Si: the Si(001) surface with 2 As and 4 H added, structure c552c2
functional: PBEsol
relative energy (starting structure = 0): 0.58 eV